[OFR2] tin lead selenide SnPb4Se5 in R-3m (remark: doubtful: it includes the strain energy of another functional's geometry): formation energy per atom = -0.59 eV/atom
[PBEsol] ordered Sn0.6Si0.1Ge0.3 in Imm2, at p = 2 GPa: volume per atom = 28.4 A^3/atom
[LDA] Co-Cu-Au-Ni compound CoCuAuNi2 in P4mm: N(E) within ~0.2 eV of EF = 1.006 states/eV per atom, electron spin polarization in an energy window around EF = -55.11 %, maximum site-projected spin moment = 1.694 Bohr magnetons
[M06-SX] MnPdSeS3 in Cm: net spin moment = 0.50 μB/atom
[r2SCAN+D3(BJ)] XeC2O4F2 in C2/m (remark: doubtful): directional harmonic mean hole mass ⟨1/mh*⟩⁻¹ = 4.257 m_0
[SevenNet-0 (machine-learned potential)] PrSeCl in P4/nmm: Hill-averaged shear modulus GH = 20.99 GPa, E_Hill = 56.60 GPa, C11 = 83.38 GPa, C12 = 50.42 GPa, C13 = 45.30 GPa, C33 = 114.6 GPa
[r2SCAN] scandium aluminum niobium oxide Sc2AlNbO7 in C2/m, C2/m ordered phase, 100% dissimilar pairs: ρ = 3.697 g/cm³, mean distance to the closest neighbouring atom = 1.861 Å, unit-cell edge length a = 11.06 Å, unit-cell edge length b = 8.943 Å, lattice parameter c = 6.382 Å, conventional unit cell angle β = 113.7 degrees
[PET-MAD-S 1.6 (machine-learned potential)] Y2Sn in P4/nmm: Hill-averaged shear modulus GH = 34.47 GPa, E_Hill = 85.89 GPa, C11 = 91.18 GPa, C12 = 39.51 GPa, C13 = 28.71 GPa, C33 = 134.5 GPa
[PET-OMat-S (machine-learned potential)] Lu3InN2 in P63/mmc: lowest ω_opt(Γ) (< 0 if imaginary) = 30.10 1/cm
[revTPSS] beta-NbPt3, at p = 5 GPa: N(E) within ~0.4 eV of EF = 0.508 states/eV per atom
[r2SCAN] Sn3Cd3SSe5 in P3m1, on the lattice of Pb3Cd3SSe5: calculated energy band gap = 0.72 eV
[r2SCAN] Ga4As3Bi in P-43m: Hill-averaged shear modulus GH = 36.76 GPa, E_Hill = 91.67 GPa, C11 = 94.87 GPa, C12 = 43.10 GPa, C44 = 46.50 GPa, Poisson's ratio (Hill) = 0.247
[vdW-DF2] La-Ir-Ga compound LaIr2Ga2 in P4/nmm (remark: doubtful: it includes the strain energy of another functional's geometry): formation energy per atom = -0.64 eV/atom
[HSE12s] Mo2CrPdN in P4/mmm (remark: doubtful): maximum site-projected spin moment = 3.161 Bohr magnetons
[r2SCAN] tantalum niobium nitride TaNb2N3 in Immm, at p = 1.5 GPa: unit-cell edge length a = 3.107 Å, unit-cell edge length b = 4.395 Å, lattice parameter c = 9.408 Å, ρ = 10.57 g/cm³, mean distance to the closest neighbouring atom = 2.171 Å, minimum first-shell distance around N = 2.140 Å
[LDA] TaW2CN2 in P3m1: N(E) within ~0.2 eV of EF = 0.333 states/eV per atom